Computed values

CaPtGeSi<sub>2</sub> (space group I4mm)
functional: PET-OMat-S (machine-learned potential)
incompressibility: 92 GPa

In2Sb2Te5Se (space group Pm)
functional: rVV10
mean atomic volume: 32.2 Å^3/atom

LaAlTe<sub>2</sub> (lanthanum aluminum telluride) (space group Pm), -2.4% uniaxial strain along [001]
functional: r2SCAN+SOC
calculated minimum vertical band gap: 0.661 eV

Mg<sub>5</sub>Hg<sub>2</sub>S<sub>6</sub>Se (space group Imm2)
functional: GGA-PBEsol
E<sub>f</sub>: -1.05 eV atom⁻¹

Sb<sub>3</sub>ScSe<sub>2</sub>S<sub>2</sub>Te<sub>2</sub> (space group Cm)
functional: M05-2X
calculated VBM–CBM gap: 3.00 eV

Hf<sub>2</sub>ZrTi<sub>3</sub>N<sub>6</sub> (hafnium zirconium titanium nitride) (space group C2/m), +1.6% uniaxial strain along [100]
functional: rev-vdW-DF2
density of electronic states g(E) within roughly 0.4 eV on either side of the Fermi level: 0.402 states/eV per atom

K<sub>5</sub>AuO<sub>2</sub>Te (space group P4/mmm)
functional: GGA-PBEsol
E<sub>f</sub>: -1.07 eV atom⁻¹

intermetallic PdPtAg<sub>10</sub> (space group C2/m)
functional: MS1
E<sub>f</sub>: -0.01 eV atom⁻¹

In4Sb3P (space group Cm), +2% uniaxial strain along [001], other dimensions held
functional: SevenNet-l3i5 (machine-learned potential)
strain energy: 2.728 meV/atom
σ<sub>uniaxial</sub> (tensile > 0): 1.284 GPa

SrGaAs (strontium gallium arsenide) (space group P3m1)
functional: GGA-PBEsol
modulus of rigidity (Hill average): 23.96 GPa
VRH-averaged elastic modulus E: 61.12 GPa
elastic tensor component C<sub>11</sub>: 84.49 GPa
elastic tensor component C<sub>12</sub>: 28.65 GPa
elastic tensor component C<sub>13</sub>: 34.06 GPa

GaAl<sub>2</sub>As<sub>3</sub> (gallium aluminum arsenide) (space group C222<sub>1</sub>)
functional: GGA-PBEsol
minimum optical phonon frequency ω<sub>min</sub> at the Γ point (imaginary modes negative): 72.85 cm-1
one-third of the trace of the high-frequency dielectric tensor: 10.70
average lattice thermal conductivity at room temperature: 32.74 W/m-K
isotopically pure lattice thermal conductivity κ<sub>pure</sub> at room temperature, averaged over x, y and z: 33.03 W/m-K
n<sub>∞</sub> (orientational average): 3.271

SrPt4O8 (space group R-3m), on the lattice of SrNi4O8
functional: r²SCAN
density of electronic states g(E) within roughly 0.4 eV on either side of the Fermi level: 0.553 states/eV per atom